Calculated properties

According to r²SCAN, the (11-20) Co5Fe3 surface [P3m1] (3.7 Å slab) has a surface energy of 2.26 J/m2.
According to r²SCAN, the (110) surface of BeGeN2 [I-42d] (5.9 Å film) has a surface energy of 2.27 J/m2.
According to MACE-MPA-0 (machine-learned potential), the (110) AlAu2Ti surface [Fm-3m] (9.0 Å slab) has a surface energy of 1.04 J/m2.
According to PET-OMat-S+D3(BJ) (machine-learned potential), the (100) surface of Bi3InSe6 [Cmc21] (11.5 Å film) has a surface energy of 0.50 J/m2.
At the HISS level, the (100) NiMoSrP2 surface [I-4m2] (5.8 Å slab) (remark: doubtful: it includes the strain energy of another functional's geometry) shows a surface energy of 1.52 J/m2.
At the LDA level, the (11-20) Zn2CdSe3 surface [P3m1] (8.2 Å slab) (remark: doubtful: it includes the strain energy of another functional's geometry) shows a surface energy of 0.44 J/m2.
At the optB88-vdW level, the (110) AlZn2La3 surface [P4/mmm] (7.8 Å slab) (remark: doubtful: it includes the strain energy of another functional's geometry) shows a surface energy of 0.91 J/m2.
According to vdW-DF3-opt2, the (010) ordered Ga0.4Al0.6As surface [Cm] (4.0 Å slab) (remark: doubtful: it includes the strain energy of another functional's geometry) has a surface energy of 0.69 J/m2.
At the HSE06 level, the (010) Sn2CaK2S4 surface [C2/m] (4.0 Å slab) shows a surface energy of 0.25 J/m2.
According to N12-SX, the (11-20) ordered Cd0.75Zn0.25S0.5Te0.5 surface [P3m1] (8.5 Å slab) (remark: doubtful: it includes the strain energy of another functional's geometry) has a surface energy of 0.19 J/m2.
According to r²SCAN, the (001) NiScMg surface [Cmcm] (5.7 Å slab) has a surface energy of 1.37 J/m2.
According to HSE06, the (11-20) ordered CaZnSi0.5Ge0.5 surface [P-6m2] (6.3 Å slab) (remark: doubtful: it includes the strain energy of another functional's geometry) has a surface energy of 1.19 J/m2.
At the HSE06 level, the (11-20) Hf2CSb surface [R-3m] (5.1 Å slab) (remark: doubtful: it includes the strain energy of another functional's geometry) shows a surface energy of 1.92 J/m2.
At the WC level, the (100) Cu3Pt surface [I4/mmm] (5.6 Å slab) (remark: doubtful: it includes the strain energy of another functional's geometry) shows a surface energy of 2.22 J/m2.
According to HSE06, the (110) surface of RuB (ruthenium monoboride) [I41md] (7.0 Å slab) (remark: doubtful: it includes the strain energy of another functional's geometry) has a surface energy of 2.94 J/m2.
At the LDA level, the (110) surface of FeSi2 [Fm-3m] (5.7 Å film) shows a surface energy of 1.96 J/m2.
At the LDA level, the (001) Al5Se8 surface [F-43m] (5.2 Å slab) (remark: doubtful: it includes the strain energy of another functional's geometry) shows a surface energy of 0.30 J/m2.
At the PBEsol level, the (010) surface of Ge3SSeTe [Cm] (4.0 Å film) shows a surface energy of 0.27 J/m2.
According to EAM (force field), the (110) surface of NiCu4 [I4/m] (7.9 Å film) has a surface energy of 2.39 J/m2.
According to r2SCAN+D3(BJ), the (100) MoCs2OBr5 surface [I4mm] (3.7 Å slab) (remark: doubtful: it includes the strain energy of another functional's geometry) has a surface energy of 0.17 J/m2.
According to r2SCAN+SOC, the (11-20) Ta3HfC2As2 surface [P3m1] (5.0 Å slab) (remark: doubtful: it includes the strain energy of another functional's geometry) has a surface energy of 2.34 J/m2.
At the HSEsol level, the (11-20) ordered Ba0.75Ca0.25 surface [P-6m2] (6.3 Å slab) (remark: doubtful: it includes the strain energy of another functional's geometry) shows a surface energy of 0.36 J/m2.
At the PET-OMat-S (machine-learned potential) level, the (100) AlCu3Pt4 surface [C2/m] (7.9 Å slab) shows a surface energy of 1.73 J/m2.
At the r2SCAN+rVV10 level, the (100) Pd7Fe5 surface [C2/m] (13.2 Å slab) (remark: doubtful: it includes the strain energy of another functional's geometry) shows a surface energy of 2.50 J/m2.
At the PBEsol level, the (110) WTiB2 surface [Amm2] (4.4 Å slab) shows a surface energy of 3.55 J/m2.
According to PBEsol, the (101) Al5CuRu4 surface [P4/m] (11.0 Å slab) has a surface energy of 2.84 J/m2.
At the r²SCAN level, the (100) AlB2P2As surface [C2] (15.4 Å slab) shows a surface energy of 1.31 J/m2.
At the BEEF-vdW level, the (10-10) surface of ZrPo [P63/mmc] (6.5 Å film) (remark: doubtful: it includes the strain energy of another functional's geometry) shows a surface energy of 0.24 J/m2.
According to r2SCAN+rVV10, the (100) CoRuLaB2 surface [I-4m2] (9.4 Å slab) has a surface energy of 2.50 J/m2.
At the LDA level, the (100) surface of MgNiSi [P4/nmm] (3.8 Å film) (remark: doubtful: it includes the strain energy of another functional's geometry) shows a surface energy of 1.45 J/m2.
At the HSE06 level, the (110) Al2InTi3 surface [P4/mmm] (6.1 Å slab) (remark: doubtful: it includes the strain energy of another functional's geometry) shows a surface energy of 1.75 J/m2.
At the r2SCAN+rVV10 level, the (10-10) NiScLaP2 surface [P63mc] (6.9 Å slab) (remark: doubtful: it includes the strain energy of another functional's geometry) shows a surface energy of 1.80 J/m2.